Relaxed structures from a DFT study of CH2CHNCH2 adsorbed on Al-terminated NiAl(100)

They can include metastable forms and reference structures, such as a clean host or a free molecule. Learned potentials proposed many of the starting structures, and made any amorphous part.

A slab (Al48C3H5NNi36), relaxed in rev-vdW-DF2 with the first 48 atoms held:
93
Lattice="10.3862 0 0 -3.9947 9.5872 0 0 0 25" pbc="T T F"
Al 1.997 0.4 6
Al 5.992 1.198 6
Al -0.399 1.997 6
Al 3.595 2.796 6
Al 7.59 3.595 6
Al 1.198 4.394 6
Al 5.193 5.193 6
Al -1.198 5.992 6
Al 2.796 6.791 6
Al 6.791 7.59 6
Al 0.399 8.389 6
Al 4.394 9.188 6
Ni 0 0 7.44
Ni 3.995 0.799 7.44
Ni 7.989 1.598 7.44
Ni 1.598 2.397 7.44
Ni 5.593 3.196 7.44
Ni -0.799 3.995 7.44
Ni 3.196 4.794 7.44
Ni 7.19 5.593 7.44
Ni 0.799 6.392 7.44
Ni 4.794 7.19 7.44
Ni -1.598 7.989 7.44
Ni 2.397 8.788 7.44
Al 1.997 0.4 8.881
Al 5.992 1.198 8.881
Al -0.399 1.997 8.881
Al 3.595 2.796 8.881
Al 7.59 3.595 8.881
Al 1.198 4.394 8.881
Al 5.193 5.193 8.881
Al -1.198 5.992 8.881
Al 2.796 6.791 8.881
Al 6.791 7.59 8.881
Al 0.399 8.389 8.881
Al 4.394 9.188 8.881
Ni 0 0 10.321
Ni 3.995 0.799 10.321
Ni 7.989 1.598 10.321
Ni 1.598 2.397 10.321
Ni 5.593 3.196 10.321
Ni -0.799 3.995 10.321
Ni 3.196 4.794 10.321
Ni 7.19 5.593 10.321
Ni 0.799 6.392 10.321
Ni 4.794 7.19 10.321
Ni -1.598 7.989 10.321
Ni 2.397 8.788 10.321
Al 6.756 7.573 11.742
Al 1.992 0.431 11.754
Al 5.997 1.186 11.78
Al -0.38 2.022 11.776
Al 3.608 2.804 11.778
Al 7.604 3.596 11.78
Al 1.198 4.398 11.777
Al 5.203 5.181 11.773
Al -1.181 5.979 11.77
Al 2.796 6.776 11.769
Al 0.391 8.393 11.766
Al 4.369 9.182 11.754
Ni -1.675 8.002 13.131
Ni 8.041 1.608 13.214
Ni 7.223 5.605 13.211
Ni 2.381 8.721 13.245
Ni 6.347 9.563 13.153
Ni 3.966 0.839 13.274
Ni 1.653 2.475 13.303
Ni 5.61 3.145 13.299
Ni 3.194 4.792 13.261
Ni 0.837 6.374 13.273
Ni 4.75 7.18 13.277
Ni -0.751 4.019 13.351
Al 1.926 0.363 14.539
Al 6.044 1.12 14.598
Al -0.357 1.964 14.614
Al 7.604 3.598 14.614
Al 5.239 5.186 14.569
Al -1.203 6.069 14.608
Al 6.767 7.59 14.599
Al 0.309 8.412 14.556
Al 4.401 9.216 14.596
Al 3.656 2.77 14.729
Al 1.224 4.428 14.738
Al 2.806 6.838 14.725
N 2.049 4.889 16.5
C 2.249 6.339 16.631
H 2.235 2.118 16.736
C 3.156 2.721 16.756
H 1.301 6.833 16.894
C 2.943 4.114 17.068
H 3.914 2.251 17.393
H 2.994 6.556 17.414
H 3.671 4.611 17.727

A slab (Al48C3H5NNi36), relaxed in rev-vdW-DF2 with the first 48 atoms held:
93
Lattice="10.3862 0 0 -3.9947 9.5872 0 0 0 25" pbc="T T F"
Al 1.997 0.4 6
Al 5.992 1.198 6
Al -0.399 1.997 6
Al 3.595 2.796 6
Al 7.59 3.595 6
Al 1.198 4.394 6
Al 5.193 5.193 6
Al -1.198 5.992 6
Al 2.796 6.791 6
Al 6.791 7.59 6
Al 0.399 8.389 6
Al 4.394 9.188 6
Ni 0 0 7.44
Ni 3.995 0.799 7.44
Ni 7.989 1.598 7.44
Ni 1.598 2.397 7.44
Ni 5.593 3.196 7.44
Ni -0.799 3.995 7.44
Ni 3.196 4.794 7.44
Ni 7.19 5.593 7.44
Ni 0.799 6.392 7.44
Ni 4.794 7.19 7.44
Ni -1.598 7.989 7.44
Ni 2.397 8.788 7.44
Al 1.997 0.4 8.881
Al 5.992 1.198 8.881
Al -0.399 1.997 8.881
Al 3.595 2.796 8.881
Al 7.59 3.595 8.881
Al 1.198 4.394 8.881
Al 5.193 5.193 8.881
Al -1.198 5.992 8.881
Al 2.796 6.791 8.881
Al 6.791 7.59 8.881
Al 0.399 8.389 8.881
Al 4.394 9.188 8.881
Ni 0 0 10.321
Ni 3.995 0.799 10.321
Ni 7.989 1.598 10.321
Ni 1.598 2.397 10.321
Ni 5.593 3.196 10.321
Ni -0.799 3.995 10.321
Ni 3.196 4.794 10.321
Ni 7.19 5.593 10.321
Ni 0.799 6.392 10.321
Ni 4.794 7.19 10.321
Ni -1.598 7.989 10.321
Ni 2.397 8.788 10.321
Al -1.211 5.978 11.742
Al 0.417 8.408 11.747
Al 2.007 0.422 11.754
Al 6.014 1.179 11.77
Al -0.403 1.993 11.789
Al 3.587 2.81 11.774
Al 7.601 3.584 11.763
Al 1.19 4.391 11.777
Al 5.175 5.193 11.768
Al 2.803 6.798 11.782
Al 6.773 7.575 11.757
Al 4.4 9.186 11.793
Ni 5.619 3.164 13.131
Ni -1.597 7.992 13.128
Ni 4.037 0.851 13.225
Ni 7.166 5.544 13.231
Ni 0.765 6.418 13.163
Ni -3.94 9.561 13.208
Ni 7.959 1.628 13.34
Ni 1.608 2.419 13.284
Ni -0.834 3.992 13.264
Ni 3.181 4.779 13.306
Ni 4.791 7.159 13.309
Ni 2.411 8.809 13.308
Al 2.04 0.374 14.58
Al -0.366 1.964 14.617
Al 1.137 4.44 14.625
Al 5.167 5.17 14.646
Al -1.213 6.039 14.561
Al 2.736 6.79 14.622
Al 6.84 7.571 14.588
Al 0.356 8.394 14.553
Al 4.453 9.181 14.617
Al 5.991 1.176 14.742
Al 3.575 2.793 14.708
Al 7.607 3.603 14.745
N 5.537 4.145 16.18
C 4.65 2.998 16.459
C 5.385 1.661 16.616
C 6.91 4.082 16.619
H 4.657 0.894 16.932
H 7.289 5.081 16.887
H 4.025 3.241 17.343
H 6.188 1.66 17.372
H 7.09 3.379 17.44

A slab (Al48C3H5NNi36), relaxed in rev-vdW-DF2 with the first 48 atoms held:
93
Lattice="10.3862 0 0 -3.9947 9.5872 0 0 0 25" pbc="T T F"
Al 1.997 0.4 6
Al 5.992 1.198 6
Al -0.399 1.997 6
Al 3.595 2.796 6
Al 7.59 3.595 6
Al 1.198 4.394 6
Al 5.193 5.193 6
Al -1.198 5.992 6
Al 2.796 6.791 6
Al 6.791 7.59 6
Al 0.399 8.389 6
Al 4.394 9.188 6
Ni 0 0 7.44
Ni 3.995 0.799 7.44
Ni 7.989 1.598 7.44
Ni 1.598 2.397 7.44
Ni 5.593 3.196 7.44
Ni -0.799 3.995 7.44
Ni 3.196 4.794 7.44
Ni 7.19 5.593 7.44
Ni 0.799 6.392 7.44
Ni 4.794 7.19 7.44
Ni -1.598 7.989 7.44
Ni 2.397 8.788 7.44
Al 1.997 0.4 8.881
Al 5.992 1.198 8.881
Al -0.399 1.997 8.881
Al 3.595 2.796 8.881
Al 7.59 3.595 8.881
Al 1.198 4.394 8.881
Al 5.193 5.193 8.881
Al -1.198 5.992 8.881
Al 2.796 6.791 8.881
Al 6.791 7.59 8.881
Al 0.399 8.389 8.881
Al 4.394 9.188 8.881
Ni 0 0 10.321
Ni 3.995 0.799 10.321
Ni 7.989 1.598 10.321
Ni 1.598 2.397 10.321
Ni 5.593 3.196 10.321
Ni -0.799 3.995 10.321
Ni 3.196 4.794 10.321
Ni 7.19 5.593 10.321
Ni 0.799 6.392 10.321
Ni 4.794 7.19 10.321
Ni -1.598 7.989 10.321
Ni 2.397 8.788 10.321
Al 1.224 4.402 11.745
Al 1.976 0.379 11.77
Al 5.995 1.23 11.784
Al -0.402 1.958 11.77
Al 3.618 2.809 11.757
Al 7.593 3.575 11.785
Al 5.196 5.204 11.774
Al -1.218 5.985 11.761
Al 2.793 6.803 11.751
Al 6.796 7.587 11.775
Al 0.39 8.394 11.77
Al 4.386 9.194 11.782
Ni 3.963 0.815 13.188
Ni 1.629 2.409 13.163
Ni -0.729 3.953 13.16
Ni 0.76 6.38 13.187
Ni 4.808 7.214 13.247
Ni 8.006 1.548 13.339
Ni 5.591 3.284 13.316
Ni 3.234 4.805 13.253
Ni 7.156 5.576 13.269
Ni -1.599 7.963 13.302
Ni 2.366 8.85 13.263
Ni 6.337 9.505 13.337
Al 2.732 6.798 14.494
Al 1.994 0.429 14.586
Al 5.926 1.26 14.615
Al -0.335 2 14.59
Al 3.574 2.789 14.611
Al 7.666 3.588 14.602
Al 1.228 4.389 14.598
Al -1.169 5.905 14.591
Al 0.387 8.399 14.62
Al 5.151 5.242 14.743
Al 6.873 7.518 14.678
Al 4.304 9.149 14.743
N 6.243 7.229 16.516
C 5.483 5.975 16.631
C 5.71 8.413 16.814
H 6.436 9.238 16.783
C 4.348 8.806 16.905
H 3.586 8.055 17.133
H 6.129 5.257 17.166
H 4.562 6.107 17.222
H 8.159 0.19 17.378

A slab (Al48C3H5NNi36), relaxed in rev-vdW-DF2 with the first 48 atoms held:
93
Lattice="10.3862 0 0 -3.9947 9.5872 0 0 0 25" pbc="T T F"
Al 1.997 0.4 6
Al 5.992 1.198 6
Al -0.399 1.997 6
Al 3.595 2.796 6
Al 7.59 3.595 6
Al 1.198 4.394 6
Al 5.193 5.193 6
Al -1.198 5.992 6
Al 2.796 6.791 6
Al 6.791 7.59 6
Al 0.399 8.389 6
Al 4.394 9.188 6
Ni 0 0 7.44
Ni 3.995 0.799 7.44
Ni 7.989 1.598 7.44
Ni 1.598 2.397 7.44
Ni 5.593 3.196 7.44
Ni -0.799 3.995 7.44
Ni 3.196 4.794 7.44
Ni 7.19 5.593 7.44
Ni 0.799 6.392 7.44
Ni 4.794 7.19 7.44
Ni -1.598 7.989 7.44
Ni 2.397 8.788 7.44
Al 1.997 0.4 8.881
Al 5.992 1.198 8.881
Al -0.399 1.997 8.881
Al 3.595 2.796 8.881
Al 7.59 3.595 8.881
Al 1.198 4.394 8.881
Al 5.193 5.193 8.881
Al -1.198 5.992 8.881
Al 2.796 6.791 8.881
Al 6.791 7.59 8.881
Al 0.399 8.389 8.881
Al 4.394 9.188 8.881
Ni 0 0 10.321
Ni 3.995 0.799 10.321
Ni 7.989 1.598 10.321
Ni 1.598 2.397 10.321
Ni 5.593 3.196 10.321
Ni -0.799 3.995 10.321
Ni 3.196 4.794 10.321
Ni 7.19 5.593 10.321
Ni 0.799 6.392 10.321
Ni 4.794 7.19 10.321
Ni -1.598 7.989 10.321
Ni 2.397 8.788 10.321
Al 1.99 0.402 11.719
Al 5.982 1.196 11.764
Al -0.416 2.005 11.764
Al 3.601 2.806 11.768
Al 7.538 3.63 11.783
Al 1.202 4.396 11.766
Al 5.198 5.192 11.831
Al -1.196 6.001 11.771
Al 2.858 6.75 11.782
Al 6.79 7.58 11.769
Al 0.41 8.379 11.761
Al 4.399 9.182 11.765
Ni 3.954 0.807 13.196
Ni 7.932 1.653 13.204
Ni 1.612 2.398 13.192
Ni -0.87 4.018 13.205
Ni 0.889 6.38 13.212
Ni -1.609 8.02 13.22
Ni 2.442 8.719 13.187
Ni 6.391 9.567 13.205
Ni 5.493 3.128 13.357
Ni 3.2 4.678 13.369
Ni 7.217 5.703 13.358
Ni 4.922 7.233 13.386
Al 1.947 0.429 14.486
Al 5.974 1.093 14.586
Al -0.43 2.013 14.57
Al 7.544 3.623 14.604
Al 1.128 4.351 14.589
Al -1.102 6.035 14.594
Al 2.863 6.761 14.605
Al 0.424 8.383 14.574
Al 4.391 9.273 14.591
Al 5.209 5.178 14.652
Al 3.546 2.692 14.829
Al 6.899 7.671 14.827
N 2.165 0.653 16.36
C 3.03 1.825 16.672
C -3.199 8.274 16.814
H 6.19 8.752 16.965
C -2.203 9.305 17.184
H 3.902 1.493 17.262
H 2.449 2.531 17.289
H 7.233 7.434 17.523
H -1.793 9.325 18.208
